Compound & Symmetry & System & Functional & Remark & Result \\
\hline
a free-standing (-101) film of 8 cation layers cut from monoclinic (P21/c) HfO2 & - & at +3% biaxial strain, bare & one-shot HSE06 on r²SCAN+rVV10 orbitals and geometries & not checked against measurements; the k-mesh can miss a band edge & ionisation energy (mean of both faces) 7.31 eV; electron affinity (mean of both faces) 1.47 eV; theoretical band gap (counting any surface states) 5.83 eV \\
amorphous In-Ga-Zn-O (In:Ga:Zn = 2:2:1) & - & O atom (neighbours Ga at 1.84 Å (which has 4 O), In at 2.11 Å (5 O), In at 2.22 Å (5 O)), defect-free, melt-quenched sample 6 & LAK ΔSCF on r²SCAN geometries & not checked against measurements; a learned potential made the glass & core-level O 1s binding-energy shift (relative to its element's mean in the defect-free film) -0.05 eV \\
InGaZnO4 & P2/m & Li on Zn's site next to a vacancy of In, with its cations ordered, on the In site with 6 O neighbours at a mean 2.19 Å, net spin 2 μB at charge 0 and 1 μB at charge -1 & HSE06 & the same atoms are lower as another defect; from an extrapolated curve; such values missed their lab check & relaxation energy (charge 0, from the geometry of charge -1) 1.01 eV; Huang Rhys factor (charge 0, from the geometry of charge -1) 32 \\
alpha-quartz silica & No. 154 & Mg$_{\mathrm{Si}}$, charge -1, spin 1/2, about C1 symmetry, nucleus: O with 1 Si at 1.57 Å and 1 Mg at 1.88 Å, 2.76 Å from the atom with the most spin & r²SCAN on HSE06 geometries & HSE06, which gave the structure, may spread the hole too far; in a test radical the isotropic part was over 25% off the all-electron value & isotropic ¹⁷O hyperfine coupling a -30.7 MHz; axial ¹⁷O hyperfine coupling b (A∥ = a + 2b) -33.6 MHz \\